Computed values

A15 Nb3Ge (space group Pm-3n), Pb substituting for Ge, 1 in 8; PET-OMat-S (machine-learned potential); ΔE_sub 1.69 eV
AgRbH2Br4 (space group No. 23); PET-MAD-S 1.6+D3(BJ) (machine-learned potential) (remark: without LO-TO splitting); highest-frequency Γ mode without LO–TO splitting 856 cm-1
pseudowollastonite-type strontium metasilicate, Br-on-O substitution (site 4 of 5), 1 of 18 replaced; HSE06; cell length a 12.85 Å; unit-cell parameter b 7.304 Å; unit-cell edge length c 11.40 Å; ⟨dNN⟩ at the dopant site 2.678 Å; volume change per atom 8.166 %
Zn4Au3Ba2Ge (space group No. 115), neutral Au-on-Zn antisite defect (site 1 of 3), 30-atom cell, chemical potentials of the pure elements; PBEsol; energy of formation -0.06 eV